DFT (r2SCAN) predicts that SSnTe (No. 12) has a calculated band gap of 0.00 eV.